{"formula": "dissociation of adsorbed Pt(CH3C(O)CHC(CH2)O) into Pt* and CH3C(O)CHC(CH2)O* on Pt(111)", "xc": "harmonic transition-state theory on optB88-vdW//rev-vdW-DF2", "remark": "the same calculation in rev-vdW-DF2 missed its lab check on barriers", "log10 of the forward rate constant in s⁻¹ (200 °C)": 3.1, "log10 of the forward rate constant in s⁻¹ (300 °C)": 5.0, "log10 of the forward rate constant in s⁻¹ (400 °C)": 6.3, "log10 of the backward rate constant in s⁻¹ (300 °C, per site at unit coverages)": 9.8}
{"formula": "surface reaction CH3C(CH2)(CH3)N(ads) → CH3C(CH2)CH3(ads) + N(ads) on the Mo/N termination of β-Mo2N(001)", "xc": "optB88-vdW//rev-vdW-DF2", "remark": "the same calculation in rev-vdW-DF2 missed its lab check", "activation barrier from the adsorbed reactant [eV]": 0.78}
{"formula": "amorphous In-Ga-Zn oxide (In:Ga:Zn = 2:2:1)", "case": "O atom (neighbours Ga at 1.89 Å (which has 4 O), In at 2.13 Å (5 O), In at 2.27 Å (5 O), In at 2.32 Å (5 O)), defect-free, quenched sample 7", "xc": "r2SCAN", "remark": "not checked against measurements; a learned potential made the glass", "initial-state O 1s binding-energy shift (relative to its element's mean in the defect-free film) [eV]": 0.46}
{"formula": "the gas-phase dissociation Se(SiMe3)2 → Se(SiMe3) + SiMe3", "xc": "B2GP-PLYP-D3(BJ)//ωB97X-D3(BJ)", "remark": "not checked against measurements", "bond dissociation energy at 0 K [eV]": 3.58}
{"formula": "Y-doped polar orthorhombic Hf0.5Zr0.5O2 (Pca2₁) with Y on 12.5% of cation sites and charge-compensating vacancies on 3.12% of O sites", "case": "(001) epitaxial film, 0% biaxial strain, alloy modeled by one Hf14Zr14Y4O62 SQS", "xc": "r2SCAN", "remark": "not checked against measurements", "mean static permittivity (at fixed strain)": 24.4, "static permittivity normal to the film (at fixed strain)": 28.0, "mean optical permittivity": 4.70, "static permittivity along the long axis a (at fixed strain)": 20.6, "static permittivity along b (at fixed strain)": 24.7, "static permittivity along the polar axis c (at fixed strain)": 28.0}
{"formula": "the gas-phase dissociative ionization e⁻ + CHF2 → CF2 + H⁺ + 2 e⁻", "xc": "ωB97M-V//ωB97X-D3(BJ)", "remark": "not checked against measurements", "thermochemical threshold energy at 0 K [eV]": 16.07}
{"formula": "Ge(111) whose top-layer Ge atoms each carry one Cl", "case": "etch step (*Ge)3GeCl + Cl2(g) → (*Ge)2GeCl2 + *GeCl (Cl2 breaking the Ge-Ge back bond), 1.25 nm² supercell", "xc": "r2SCAN+rVV10", "remark": "not checked against measurements", "adsorption energy before reaction (negative if bound) [eV]": -0.17}
{"formula": "single-layer SnSe with the SnS-type structure", "case": "at -2% strain along the armchair axis with the other axis held, in a form with the polar displacement turned along the zigzag axis, on the polar form's lattice", "xc": "r2SCAN+rVV10", "remark": "not checked against measurements", "energy relative to the polar form [meV per 4-atom cell]": 37.33}
{"formula": "MoP", "sg": "P-6m2", "case": "slip by 1/3[11-20] on (0001)", "xc": "r2SCAN", "remark": "not checked against measurements", "unstable stacking fault energy (also relaxed sideways) [mJ/m²]": 2279, "fraction of the slip at the energy's maximum (also relaxed sideways)": 0.4}
{"formula": "Sn-substituted perovskite SrTiO3 (6 Sn on Ti sites per 8 formula units)", "case": "single SQS cell clamped at its stress-free shape and volume, P21 space group, pseudocubic setting with a ≤ b ≤ c, one domain, T = 0 K", "xc": "LDA", "remark": "the same calculation in r2SCAN+rVV10 missed its lab check; omits the quantum motion that keeps real SrTiO3 non-polar", "lowest principal static permittivity": 20.3, "middle principal static permittivity": 24.8, "highest principal static permittivity": 25.4}
{"formula": "Al–Cl scission in adsorbed Al(CH3CH(CH2)CH3)2Cl yielding surface-bound Al(CH3CH(CH2)CH3)2 and Cl fragments on Al-terminated γ-TiAl(110)", "xc": "harmonic transition-state theory on rev-vdW-DF2", "remark": "this method missed its lab check on barriers", "log10 of the forward rate constant in s⁻¹ (200 °C)": 10.8, "log10 of the forward rate constant in s⁻¹ (300 °C)": 11.1, "log10 of the forward rate constant in s⁻¹ (400 °C)": 11.4, "log10 of the backward rate constant in s⁻¹ (300 °C, per site at unit coverages)": 11.8, "log10 of the reaction probability per collision from the gas (300 °C)": 0.0}
{"formula": "Sb solute at the Σ5(210)[001] STGB in fcc Cu", "case": "A = 0.86 nm² per solute", "xc": "PBEsol", "remark": "only its sign in r2SCAN was checked against measurements", "Rice-Wang change in the work of separation per solute atom (negative if embrittling) (solute left where the cleavage finds it) [eV]": -1.24}
{"formula": "AlMo3", "sg": "Pm-3n", "case": "aluminum vacancy", "xc": "PBEsol", "remark": "the same calculation in r2SCAN missed its lab check on diffusion in compounds", "migration barrier [eV]": 4.08, "activation energy of diffusion, formation plus migration (stoichiometric crystal at 300 °C) [eV]": 7.22}
{"formula": "gas-phase ion-pair formation e⁻ + MoO2MeCl → MoO2Me⁺ + Cl⁻ + e⁻", "xc": "ωB97M-V//ωB97X-D3(BJ)", "remark": "not checked against measurements", "thermochemical threshold energy at 0 K [eV]": 9.51}
{"formula": "wurtzite Zn0.67Mg0.33O:Ga with 12.5% cation-site substitution and 6.25% of cation sites vacant for charge compensation", "case": "unstressed, disorder represented by a single Zn23Mg16Ga6O48 quasirandom cell", "xc": "HSE06 on r2SCAN+rVV10 geometries", "remark": "this method missed its lab check", "calculated band gap (counting any defect levels) [eV]": 3.0}
{"formula": "gaseous ZrCl2(NMe2)2", "case": "name: dichlorobis(dimethylamido)zirconium", "xc": "binary-encounter-Bethe (BEB) theory on Hartree-Fock orbitals with an ωB97M-V threshold", "remark": "not checked against measurements; Hartree-Fock's electronic state may differ from DFT's", "total electron-impact ionization cross section at 10 eV [Å²]": 0.245, "total electron-impact ionization cross section at 12 eV [Å²]": 0.802, "total electron-impact ionization cross section at 15 eV [Å²]": 3.12, "total electron-impact ionization cross section at 20 eV [Å²]": 8.55, "total electron-impact ionization cross section at 30 eV [Å²]": 16.5, "total electron-impact ionization cross section at 50 eV [Å²]": 23.3}